Formula	Space group	Theory	Remark	Mixing energy relative to TaGaOCl₄ and TaGaOBr₄ in the C2 structure [meV per atom]
TaGaOBr3Cl	P1	DFT (LDA)	doubtful: it includes the strain energy of another functional's geometry	2.556